Calculated properties

1. gaseous c-C5HF7, name: 1,3,3,4,4,5,5-heptafluorocyclopentene: G0W0@ωB97X-D3(BJ)//ωB97X-D3(BJ) (remark: not checked against measurements) E$_B$ of occupied level 23 (numbered from the HOMO, degenerate levels grouped) 28.6 eV, E$_B$ of occupied level 24 (numbered from the HOMO, degenerate levels grouped) 38.4 eV, E$_B$ of occupied level 25 (numbered from the HOMO, degenerate levels grouped) 39.9 eV, E$_B$ of occupied level 26 (numbered from the HOMO, degenerate levels grouped) 40.6 eV
2. C (Fd-3m), Te on C's site, charge +1, 1 unpaired electron: HSE06 hybrid DFT (remark: from a small supercell, whose images affect the defect strongly) on-site force constant of Te along the softest direction 47.3 eV/Å², middle eigenvalue of the on-site force-constant matrix of Te 60.1 eV/Å², largest eigenvalue of the on-site force-constant matrix of Te 60.9 eV/Å²
3. bare MgO (100) substrate, N atom (bonded to 2 C and Hf, and to Mg of the surface; one of 3 alike) of intact adsorbed Hf(NEtMe)4, adsorbed at an areal density of 0.71/nm²: r²SCAN on r²SCAN+rVV10 geometries Q$_{Bader}$ of N (ground state) -1.30 e, final-state Bader charge of N, including the core-hole charge -1.21 e, ΔN$_{Bader}$ of the adsorbate (core-hole state minus ground state, overestimates charge transfer) 0.14, range (max − min) of N 1s shifts over like atoms in the initial-state approximation 0.25 eV
4. alpha-quartz SiO$_2$, Mg–Al complex (Mg$_{\mathrm{Si}}$–Al$_{\mathrm{Si}}$), most stable geometry for each charge state: DD-r²SCAN (remark: the pair may not be bound; the supercell may bias an open shell's anisotropy; not checked against measurements) sensitivity of the defect formation energy to biaxial tensile strain in the (001) plane, charge state -2, electron chemical potential at the VBM -126 meV/%, strain sensitivity of the defect formation energy under [100] uniaxial tensile stress, signed minimum over orientations (q = -2, Fermi level at VBM) -81 meV/%, strain coefficient of the formation energy (tension positive) for uniaxial loading along [100] with free lateral relaxation, most positive over orientations, charge -2, Fermi level at E$_V$ -25 meV/%
5. a-GaZnO (Ga:Zn = 1:1), O atom (bonded to 2 Ga and 1 Zn; 2.91 Å from the defect) at an O vacancy (charge 0; the missing O was bonded to 1 Ga and 2 Zn; nearest metals Ga at 1.5 Å, Zn at 1.8 Å, Zn at 2.1 Å, Ga at 2.8 Å and Ga at 3.3 Å): r2SCAN meta-GGA (remark: such values missed their lab check; a learned potential made the glass; the sign means little, as η is near 1) electric quadrupole coupling constant C_Q of the O-17 nucleus 4.32 MHz, quadrupolar asymmetry 0.90
6. one Na atom adsorbed on clean p(2×2)-reconstructed Si(100) with asymmetric dimers: r²SCAN+rVV10 (remark: this method missed its lab check on barriers; probably depends on the cell's size; may depend on the cell and k-mesh) second-lowest directional hopping barrier for surface diffusion 0.294 eV
7. bulk AlAs (F-43m) in which Te substitutes for 6.25% of the As (N_Te = 1.4×10²¹ cm⁻³), regularly spaced neutral dopants, constrained to the pristine r2SCAN cell, no SO coupling: HSE06 on r²SCAN geometries (remark: not checked against measurements) free electrons per dopant 1, calculated bandgap of the undoped material 2.085 eV
8. bare anatase TiO2(101), surface Ti atom (bonded to 5 O, and to N of the adsorbate; 0.8 Å below the adsorbate-free surface's top heavy atom) beside intact adsorbed N2O, coverage 0.86 per nm²: PBEsol ΔSCF on r²SCAN+rVV10 geometries (remark: less sure for a transition metal in a compound) Ti 2p3/2 binding energy shift relative to the substrate peak -0.01 eV